Simulation summary

Crystal & Symmetry & System & Theory & Remark & Result \\
\hline
orthorhombic GaAl$_{2}$P$_{3}$ & Immm, #71 & - & r2SCAN-L & - & density of states within about 0.2 eV of the Fermi level 0.435 states/eV per atom \\
orthorhombic Ta$_{3}$TiB$_{4}$ & Pmm2, #25 & - & vdW-DF3-opt2 & - & density of states within about 0.2 eV of the Fermi level 0.250 states/eV per atom \\
orthorhombic TiBr$_{2}$Cl & Ama2, #40 & - & LDA+U & - & density of states within about 0.2 eV of the Fermi level 1.097 states/eV per atom; spin polarisation near the Fermi level 55.50 %; largest spin moment on one atom 0.219 μB \\
tetragonal Al$_{5}$Co$_{4}$Mo & P4/mmm, #123 & - & DFT-r2SCAN & doubtful: the cells may be in different spin or electronic states, so their differences needn't come from the stated change & density of states within about 0.2 eV of the Fermi level 0.558 states/eV per atom \\
tetragonal NiPt$_{2}$Fe & P4/mmm, #123 & (001) in-plane biaxial strain of -1.5% & r2SCAN+SOC & - & density of states within about 0.2 eV of the Fermi level 0.595 states/eV per atom; largest spin moment on one atom 3.417 μB; largest orbital moment on one atom, in size 0.064 μB \\
tetragonal PtPb$_{2}$O$_{2}$F$_{2}$ & I4/mmm, #139 & - & DFT-PBEsol & - & density of states within about 0.2 eV of the Fermi level 0.371 states/eV per atom \\
orthorhombic ordered LaHg$_{3}$Si$_{0.5}$Ge$_{0.5}$ & Amm2, #38 & at the lattice parameters of La$_{2}$Zn$_{6}$SiGe & r2SCAN+SOC & - & density of states within about 0.2 eV of the Fermi level 0.220 states/eV per atom \\
tetragonal Al$_{6}$CrZr & P4/mmm, #123 & - & DFT-PBEsol & - & density of states within about 0.2 eV of the Fermi level 0.421 states/eV per atom; spin polarisation near the Fermi level 5.75 %; largest spin moment on one atom 1.845 μB; magnetocrystalline anisotropy (positive for an easy axis) 0.007 meV/atom; magnetocrystalline anisotropy per volume (positive for an easy axis) 0.073 MJ/m³; orbital moment of the most magnetic element -0.010 μB \\
tetragonal GaPt$_{6}$Ge & I-42m, #121 & +1.6% equibiaxial strain in (001), other strain components zero & DFT-PBEsol & - & density of states within about 0.2 eV of the Fermi level 0.555 states/eV per atom; energy relative to the unstrained cell 11.09 meV/atom; mean in-plane stress, positive in tension 7.334 GPa \\
AgCuZnGeTe4 & I-4 & +2% biaxial strain in the (001) plane & DFT-r2SCAN & - & density of states within about 0.2 eV of the Fermi level 0.075 states/eV per atom; energy relative to the unstrained cell 3.806 meV/atom; mean in-plane stress, positive in tension 1.043 GPa \\
monoclinic Ga$_{3}$Ru$_{7}$ & C2/m, #12 & at the lattice parameters of Fe$_{7}$Ga$_{3}$ & DFT-r2SCAN & - & density of states within about 0.2 eV of the Fermi level 0.993 states/eV per atom \\
Fe7Al2 & P-3m1 & at 2.5 GPa & DFT-PBEsol & - & density of states within about 0.2 eV of the Fermi level 0.880 states/eV per atom; spin polarisation near the Fermi level -17.78 %; largest spin moment on one atom 2.241 μB; magnetocrystalline anisotropy (positive for an easy axis) 0.010 meV/atom; magnetocrystalline anisotropy per volume (positive for an easy axis) 0.145 MJ/m³; orbital moment of the most magnetic element 0.048 μB \\
Ru3NiAl4 & Cmmm & +0.8% uniaxial strain along [001] & DFT-PBEsol & - & density of states within about 0.2 eV of the Fermi level 0.531 states/eV per atom; energy relative to the unstrained cell 0.572 meV/atom; uniaxial stress, positive in tension 1.852 GPa \\
rhombohedral Al$_{2}$GaNi$_{4}$Y & R-3m, #166 & - & DFT-HSE06 & - & density of states within about 0.2 eV of the Fermi level 0.291 states/eV per atom; shear modulus (Hill average) 64.56 GPa; Young's modulus (Hill average) 165.0 GPa; elastic constant C11 236.8 GPa; elastic constant C12 96.57 GPa; elastic constant C13 75.66 GPa \\
orthorhombic ordered ScZn$_{2.5}$Cd$_{0.5}$ & Amm2, #38 & - & DFT-r2SCAN & - & density of states within about 0.2 eV of the Fermi level 0.439 states/eV per atom \\
cubic In$_{2}$Sr$_{6}$O & Fm-3m, #225 & - & WC & - & density of states within about 0.2 eV of the Fermi level 1.208 states/eV per atom \\